With r²SCAN, we obtain for interstitial C at the Σ3 (111)[1-10] symmetric tilt grain boundary in fluorite NiSi2 (most stable interstitial site, one solute atom per 0.88 nm²) (remark: not checked against measurements) a ΔE for moving the solute from an interstitial site in bulk NiSi₂ to the segregation site (negative = downhill) of -1.35 eV.